We ran HSE06 on r²SCAN geometries on SiGe (F-43m) with Se on 3.12% of the Ge sites (7.3×10²⁰ cm⁻³) (ordered alloy, periodic array of neutral dopants, at the undoped r2SCAN lattice, no spin-orbit coupling) (remark: not checked against measurements; its carriers are neither clearly free nor bound) and found that its calculated lowest unoccupied minus highest occupied band energy in the doped supercell over the k-point set is 0.034 eV. When InGaZnO4 in the R3m structure with 25% Sb occupancy of the Ga positions (dopant density 3.1×10²¹ cm⁻³) (ordered uncharged dopants of point symmetry m, crystal with separate gallium and zinc layers, r2SCAN-optimized lattice of the undoped material, spin-orbit effects ignored) is calculated with r2SCAN meta-GGA (remark: not checked against measurements; other states lie between the host-like edges), the calculated lowest unoccupied minus highest occupied band energy in the doped supercell over the k-point set is 2.466 eV.